First-principles data

1. Mo0.375Al0.625N in P63mc, no. 186, random solid solution: r²SCAN V/N 11 Å^3/atom
2. Pd3Rb2Se4 in Fddd, no. 70, Pd-on-Rb antisite defect: HSE06 (1+/0) defect level above the top of the valence band 0.10 eV, (1+/0) defect level below the bottom of the conduction band 1.52 eV, (0/1−) defect level above the top of the valence band 0.77 eV, (0/1−) defect level below the bottom of the conduction band 0.86 eV
3. periclase (MgO), H interstitial next to a N dopant on an O site: HSE06 (remark: N_O–H_i(+4) may not be converged; shallow levels aren't counted) most positive stable charge state 4 e
4. BiSiTe3 in P-31m, O on Te's site, in the growth that favours it most: r²SCAN+rVV10 with HSE06 band edges (remark: further charges may be stable) formation energy at the VBM for charge state 0 2.33 eV, formation energy at the VBM for charge state -2 3.95 eV
5. InTi2C MAX phase, neutral Ti vacancy defect, Ti-rich: r²SCAN ΔEf 5.1 eV
6. InNi4Zr in F-43m, no. 216, neutral Ni vacancy defect, Ni-rich: r²SCAN ΔEf 1.6 eV
7. monoclinic HfO2 in P21/c, Ba on Hf's site next to interstitial H: r²SCAN (remark: the host may rearrange around Ba_Hf–H_i(+1)) (1+/1−) defect level above the top of the valence band 0.63 eV
8. cubic Y2O3 in Ia-3, no. 206, Si dopant on an Y site next to a Hf dopant on an Y site: PBE0 (3+/2+) defect level above the top of the valence band 0.90 eV, (2+/0) defect level above the top of the valence band 4.72 eV, (0/1−) defect level above the top of the valence band 5.45 eV, (1−/2−) defect level above the top of the valence band 5.88 eV